First-principles data

formula; case; method; remark; result
a 4-atom Ir cluster on bare monoclinic HfO2(-111); lowest form found, unreacted with the surface; HSE06+D3(BJ)//r2SCAN+rVV10; "the same calculation in r2SCAN+rVV10 missed its lab check; rests on an intact structure that is metastable against reacting with the surface"; "energy gain per atom on clustering of isolated adatoms (positive if clustering is favourable) 1.81 eV; fragmentation energy into adsorbed clusters of 2 and 2 atoms 2.85 eV"
O-site N in amorphous In-Zn mixed oxide ([In]:[Zn] = 1:2); at an O site originally bonded to Zn at 1.93 Å, Zn at 2.07 Å, Zn at 2.07 Å, Zn at 2.15 Å, Zn at 2.16 Å; r2SCAN meta-GGA; "a learned potential made the glass; not checked against measurements, and a related check on crystals missed; one site in one model"; "ΔE for filling V_O with ½N2 (q = 0 → -1, EF = E_CBM, negative if favorable) 0.41 eV; ΔE for filling V_O with ½N2 (q = +2 → -1, EF = E_CBM, negative if favorable) 2.05 eV"
the gas-phase dissociative electron attachment e⁻ + CF3CH=CHF → CF3 + CHF=CH⁻; parent molecule: (E)-1,3,3,3-tetrafluoropropene; B2GP-PLYP-D3(BJ)//ωB97X-D3(BJ); not checked against measurements; 0 K thermochemical threshold energy 3.19 eV
gas-phase dissociative ionization e⁻ + Ru(Me-amd)2(CO) → Ru(Me-amd)(CO)⁺ + Me-amd + 2 e⁻; Me-amd: N,N'-dimethylacetamidinato; B2GP-PLYP-D3(BJ)//ωB97X-D3(BJ); not checked against measurements; 0 K thermochemical threshold energy 10.41 eV
Mo(110) (clean surface); "Cl atom (bonded to B, and to Mo of the surface; one of 3 alike) of intact adsorbed BCl3, adsorbed at an areal density of 0.89/nm²"; r2SCAN on r2SCAN+rVV10 geometries; at best metastable, as a reacted form is lower; "ground-state Bader charge of Cl -0.68 e; final-state Bader charge of Cl, including the core-hole charge -0.09 e; screening electrons gained by the adsorbate with the core hole (Bader count, which overstates charge transfer) 0.56; spread of initial-state Cl 2p3/2 binding-energy shifts over like sites (maximum minus minimum) 0.07 eV"
a-InGaZnO4 model prepared by cooling at 270 K/ps; "O atom (bonded to 2 In and 1 Ga; 3.29 Å from the defect) at an O vacancy (charge 0; the missing O was bonded to 2 Ga and 1 Zn; nearest metals Zn at 1.6 Å, Ga at 1.8 Å, Ga at 1.8 Å, Zn at 3.2 Å and In at 3.4 Å)"; r2SCAN meta-GGA; "not checked against measurements; a learned potential made the glass; with the core hole its sign may differ"; "initial-state ΔBE(O 1s) vs. the O mean in the defect-free film -0.22 eV; initial-state O 1s core-level binding energy shift relative to the same atom in the defect-free structure 0.03 eV"
gaseous Ga(NEtMe)2⁺; singlet, cation of: bis(ethylmethylamido)gallium; ωB97X-D3(BJ); -; energy of zero-point vibrations 6.057 eV
adsorbed cyclic CH2CH2CH2CHCH on the NiAl(110) surface exposing both Al and Ni; -; optB88-vdW//rev-vdW-DF2; the same calculation in rev-vdW-DF2 missed its lab check on binding energies; "ΔG of adsorption at 200 °C and a pressure of 10 Pa, harmonic adsorbate model 0.59 eV; ΔG of adsorption at 300 °C and a pressure of 10 Pa, harmonic adsorbate model 0.83 eV; ΔG of adsorption at 400 °C and a pressure of 10 Pa, harmonic adsorbate model 1.06 eV"
bare Ru(0001); "reaction [C4H9S]* + TiCl4 → Cl* + [C4H9S]TiCl3 at a full inhibitor layer of butanethiol (bound by BuSH → C4H9S* + ½ H2; 5.7 per nm²), 1.57 nm² cell, gas at 10 Pa"; transition-state theory on optB88-vdW//r2SCAN+rVV10; "not checked against measurements; from a constrained structure, not a true saddle; the separated products may be too high; the top may be a constrained point on the way into the layer; with estimated vibrations"; "common logarithm of the net per-site reaction rate in s⁻¹ at 150 °C, competition from other reactions ignored -23.3; common logarithm of the net per-site reaction rate in s⁻¹ at 250 °C, competition from other reactions ignored -18.9; common logarithm of the net per-site reaction rate in s⁻¹ at 350 °C, competition from other reactions ignored -15.9"
wurtzite Al0.67Sc0.33N with Zn on 2.08% of the cation sites and O on 2.08% of the anion sites; stress-free, one quasi-random Al31Sc16ZnN47O cell; DFT (PBEsol); the same calculation in r2SCAN+rVV10 missed its lab check; "high-frequency dielectric constant perpendicular to the c axis 5.40; electronic dielectric constant along [0001] 5.77"
amorphous indium gallium zinc oxide with an atomic ratio of In:Ga:Zn = 2:1:2; "O atom (bonded to 2 Ga and 1 Zn; 2.61 Å from the defect) at an O vacancy holding one H (charge +1; as H on metal; the missing O was bonded to 3 In and 1 Ga; nearest metals Ga at 1.9 Å, In at 2.2 Å, In at 2.4 Å, In at 2.5 Å and Ga at 3.4 Å)"; r2SCAN meta-GGA; "such values missed their lab check; a learned potential made the glass"; "¹⁷O quadrupolar coupling constant C_Q 4.18 MHz; η (EFG) 0.41"
monoclinic (P21/c) Hf0.5Zr0.5O2 with Sc on 12.5% of the cation sites and compensating vacancies on 3.12% of the O sites; clamped to the polar phase's (001) plane at +2% biaxial strain, in its own lowest orientation, one quasi-random Hf14Zr14Sc4O62 cell; DFT (PBEsol); not checked against measurements; "mean static dielectric constant at fixed strain 18.7; strain-clamped static permittivity along the film normal, with both the long axis and the twofold axis in the plane of the film 20.5; direction-averaged optical permittivity 5.01; lowest principal static dielectric constant at constant strain 16.3; middle eigenvalue of the static dielectric tensor at fixed strain 19.3; maximum principal value of the clamped static dielectric tensor (constant strain) 20.6"